monoclinic ZrO2 (P21/c) alloyed with Ge at 6.25% of the metal sites (lattice-matched to the polar phase's (111) plane under +3% biaxial strain, own minimum-energy orientation, cation disorder from a single Zr30Ge2O64 SQS) was studied in r2SCAN+rVV10 (remark: not checked against measurements), where its smallest pseudocubic lattice constant equals 4.993 Å, its bpc (apc ≤ bpc ≤ cpc) equals 5.190 Å and its longest cell edge in the pseudocubic setting equals 5.324 Å.
the gas-phase reaction MgCp2 + NH3 → MgCp(NH2) + CpH was studied in ωB97M-V//PBE0-D3(BJ) (remark: not checked against measurements), where its reaction enthalpy at 298 K equals 96.2 kJ/mol, its Gibbs free energy of reaction at 298 K and 1 bar equals 78 kJ/mol, its Gibbs free energy of reaction at 500 K and 1 bar equals 64 kJ/mol and its Gibbs free energy of reaction at 700 K and 1 bar equals 51 kJ/mol.
Within HSE06-D3(BJ)//r2SCAN+rVV10, the reaction Pb (adatom) + Si (top layer) → Pb (top layer) + Si (adatom) (an adatom's exchange into the top layer) on clean strained-Si (001) surface (2×1, −1.5% in-plane strain) (2.29 nm² surface cell) (remark: not checked against measurements) is found to have a reaction energy, E(products) − E(reactants) of 0.41 eV.
An O atom (bonded to 1 In, 1 Ga and 1 Zn; to 1 In and 2 Ga without the defect; 1.88 Å from the defect) at an O vacancy (charge +2; the missing O was bonded to 2 In, 1 Ga and 1 Zn; nearest metals Ga at 2.0 Å, In at 2.1 Å, In at 2.5 Å, Zn at 2.6 Å and Zn at 3.2 Å) in amorphous indium gallium zinc oxide with an atomic ratio of In:Ga:Zn = 4:2:3 was studied in HSE06 on r2SCAN geometries (remark: such values missed their lab check; a learned potential made the glass; the sign means little, as η is near 1), where its ¹⁷O quadrupole coupling C_Q (eQV_zz/h) equals 4.23 MHz.
Within CCSD(T)//ωB97X-D3(BJ), the gas-phase dissociative electron attachment e⁻ + InMeBr2 → InMeBr⁻ + Br (remark: not checked against measurements) is found to have a thermochemical onset at 0 K of 1.19 eV.
the gas-phase dissociative electron attachment e⁻ + SiMe2(vinyl) → SiMe2 + C2H3⁻ was studied in r2SCAN-D4//ωB97X-D3(BJ) (remark: not checked against measurements), where its thermochemical onset at 0 K equals 2.79 eV.
Within RPBE, migration of O along a Σ3 [1-10](111) symmetric tilt grain boundary in fcc-Al (remark: the same calculation in r2SCAN missed its lab check) is found to have an interstitial O Em ∥ [1-10] of 0.76 eV and an interstitial O Em ∥ [11-2] of 0.76 eV.
Within rev-vdW-DF2, the reaction BCl2* → BCl* + Cl* on W(110) (remark: this method missed its lab check) is found to have an Ea from the adsorbed reactant of 0.06 eV.
Within rev-vdW-DF2, atomic H adsorbed on Ir(111) precovered with 5.6 CO per nm² (1.61 nm² cell) is found to have a net Bader charge of the adsorbate of -0.06 e, a ΔΦ_ads of -0.01 eV and a highest adsorbate normal-mode frequency (harmonic approximation) of 2107 cm^-1.
Within HSE06 ΔSCF on r2SCAN+rVV10 geometries, an O atom (in H2O, which has no bond to the surface; bonded to 2 H; donating an H bond to Cl) of reacted H2O2 (split into H2O (with no bond to the surface) and O (on Si)) on Si(100)-(2×1) with the dangling bond of every dimer atom saturated by one Cl (surface coverage 0.85 nm⁻²) (remark: not checked against measurements; other products may be lower) is found to have a chemical shift ΔEb of the O 1s photoelectron line, referred to O attached to H and a second O in gas-phase H2O2 of -2.80 eV.
Within PBEsol on r2SCAN geometries, the T2-type planar fault (I3) lying on (0001) in hexagonal Be (P6_3/mmc) (remark: not checked against measurements) is found to have a planar fault energy of 455 mJ/m².
normal Hf-O bond near the interface of a-HfO2 on a-In3GaZn2O8 (1.7 Å into the amorphous HfO2 from interface 1, total charge 0, reaction: among the atoms of Hf-O + H2, a step that breaks Zn-O and H-H and forms In-H, Zn-O and O-H) was studied in r2SCAN+rVV10 (remark: one path at one site in one model; not checked against measurements), where its EIS relative to neutral site + H2(g) equals 0.10 eV and its EFS relative to neutral site + H2(g) equals 0.00 eV.